Simulation summary

trigonal Cd2PI in P3m1, trigonal, (11-20)-oriented surface, 8.7 Å thick
functional: DFT-PBE
remark: doubtful: it includes the strain energy of another functional's geometry
surface formation energy: 0.2 J/m²

tetragonal ordered Zr0.5Ti0.5O2 in I-4m2, tetragonal, (100)-oriented surface, 3.9 Å thick
functional: rigid-ion Morse (force field)
surface formation energy: 1.7 J/m²

InCo in Pm-3m, (110) surface, 13.0 Å film
functional: DFT-PBEsol
surface formation energy: 1.3 J/m²

TiTaSi2 in P-6m2, (11-20) surface, 7.3 Å film
functional: MS2
remark: doubtful: it includes the strain energy of another functional's geometry
surface formation energy: 2.2 J/m²

theta-aluminum oxide, (100)-oriented surface, 5.8 Å thick
functional: DFT-PBEsol
surface formation energy: 0.7 J/m²
observed: Al2O3 (phase not stated): mean surface energy = 0.905 J/m² (polycrystal)

Heusler VCo2Al, (110)-oriented surface, 4.0 Å thick
functional: WC
remark: doubtful: it includes the strain energy of another functional's geometry
surface formation energy: 2.5 J/m²

monoclinic zinc metasilicate in C2/m, monoclinic, (100)-oriented surface, 11.8 Å thick
functional: AM05
remark: doubtful: it includes the strain energy of another functional's geometry
surface formation energy: 1.9 J/m²

hexagonal Mn3Sn in P63/mmc, hexagonal, (0001)-oriented surface, 8.5 Å thick
functional: DFT-PBEsol
surface formation energy: 1.9 J/m²

hexagonal NbMoB4 in P6/mmm, hexagonal, (11-20)-oriented surface, 9.2 Å thick
functional: DFT-PBEsol
surface formation energy: 2.7 J/m²

orthorhombic indium(I) chloride in Cmcm, orthorhombic, (001)-oriented surface, 6.7 Å thick
functional: PET-MAD-S 1.6 (machine-learned potential)
surface formation energy: 0.2 J/m²

monoclinic ordered NbAs0.5P0.5 in Pc, monoclinic, (010)-oriented surface, 4.8 Å thick
functional: DFT-PBEsol
surface formation energy: 2.0 J/m²

wurtzite indium nitride in P63mc, hexagonal, (11-20)-oriented surface, 5.3 Å thick
functional: RPBE
remark: doubtful: it includes the strain energy of another functional's geometry
surface formation energy: 1.2 J/m²

rhombohedral ordered CdS0.5Se0.5 in R-3m, rhombohedral, (11-20)-oriented surface, 3.9 Å thick
functional: DFT-PBEsol
surface formation energy: 0.4 J/m²

L12 Fe3Pt in Pm-3m, (111) surface, 4.3 Å film
functional: DFT-PBE
surface formation energy: 1.9 J/m²

trigonal Hg3S2Te in P3m1, trigonal, (11-20)-oriented surface, 8.5 Å thick
functional: DFT (LDA)
surface formation energy: 0.2 J/m²

orthorhombic ordered Zr0.5Ti0.5C in Pmmn, orthorhombic, (010)-oriented surface, 9.0 Å thick
functional: MACE-MPA-0 (machine-learned potential)
surface formation energy: 2.0 J/m²

Cu3Se2 in P-421m, (100) surface, 6.2 Å film
functional: vdW-DF-C09
remark: doubtful: it includes the strain energy of another functional's geometry
surface formation energy: 1.4 J/m²

hexagonal titanium monosulfide in P-6m2, hexagonal, (11-20)-oriented surface, 9.8 Å thick
functional: r2SCAN+rVV10
remark: doubtful: it includes the strain energy of another functional's geometry
surface formation energy: 2.0 J/m²

tetragonal lutetium nickel borocarbide in I4/mmm, tetragonal, (100)-oriented surface, 6.9 Å thick
functional: DFT-r2SCAN
remark: doubtful: it includes the strain energy of another functional's geometry
surface formation energy: 2.5 J/m²

orthorhombic silicon carbide in Ama2, orthorhombic, (100)-oriented surface, 8.6 Å thick
functional: DFT-r2SCAN
remark: doubtful: it includes the strain energy of another functional's geometry
surface formation energy: 0.3 J/m²
observed: SiC (phase not stated): mean surface energy = 2.8 J/m² (ceramic)

rhombohedral bismuth in R-3m, rhombohedral, (11-20)-oriented surface, 11.4 Å thick
functional: DFT-PBEsol
surface formation energy: 0.5 J/m²
observed: Bi (phase not stated): mean surface energy = 0.55 J/m² (523 K, approximate value)

wurtzite CdTe in P63mc, (10-10) surface, 16.2 Å film
functional: PET-OMat-S+D3(BJ) (machine-learned potential)
surface formation energy: 0.3 J/m²

rhombohedral dibarium nitride in R-3m, rhombohedral, (11-20)-oriented surface, 6.0 Å thick
functional: DFT-PBE
surface formation energy: 0.3 J/m²

hexagonal lutetia, (0001)-oriented surface, 5.7 Å thick
functional: DFT-PBEsol
surface formation energy: 0.9 J/m²

rhombohedral ordered Sc0.5Al0.5N in R-3m, rhombohedral, (10-10)-oriented surface, 3.5 Å thick
functional: PET-MAD-S 1.6 (machine-learned potential)
surface formation energy: 2.4 J/m²

monoclinic lanthanum yttrium oxide in C2/m, monoclinic, (001)-oriented surface, 5.7 Å thick
functional: DFT-r2SCAN
surface formation energy: 0.8 J/m²

orthorhombic ordered NiGe0.5Si0.5 in Pmm2, orthorhombic, (110)-oriented surface, 4.5 Å thick
functional: DFT-PBEsol
surface formation energy: 1.1 J/m²

monoclinic ordered In0.6Ga0.4As in Cm, monoclinic, (11-20)-oriented surface, 6.3 Å thick
functional: DFT-r2SCAN
surface formation energy: 0.6 J/m²

FeSb2 in Pnnm, (010) surface, 12.9 Å film
functional: DFT-PBEsol
remark: doubtful
surface formation energy: 1.3 J/m²

trigonal CoCuSn2 in P-3m1, trigonal, (10-10)-oriented surface, 3.4 Å thick
functional: DFT-r2SCAN
surface formation energy: 1.1 J/m²

tetragonal BaO2 in I4/mmm, (001) surface, 10.1 Å film
functional: LAK
remark: doubtful: it includes the strain energy of another functional's geometry
surface formation energy: 0.4 J/m²

monoclinic ordered Sn0.5Ge0.5O2 in P21/c, monoclinic, (001)-oriented surface, 7.4 Å thick
functional: rigid-ion Morse (force field)
surface formation energy: 2.2 J/m²